r2SCAN on HSE06 geometries predicts that Cu at the Ge position in rutile GeO2 (charge -1, spin 1, about D2h symmetry, nucleus: O with 2 Ge at 1.84 to 1.86 Å and 1 Cu at 1.94 Å, 1.94 Å from the atom with the most spin, mean of 4 alike) has an e²qQ/h for ¹⁷O of 8.17 MHz and a net unpaired spin inside the atomic Voronoi polyhedron of 0.140 electrons.

DD-PBE0 on HSE06 geometries gives the Fe interstitial in alpha-Al2O3 in R-3c (charge +3, spin 1/2, about Ci symmetry, nucleus: O with 1 Fe at 1.89 Å and 4 Al at 1.90 to 2.14 Å, 1.89 Å from the atom with the most spin, mean of 2 alike) (remark: the sign means little, as η is near 1) an e²qQ/h for ¹⁷O of -3.03 MHz.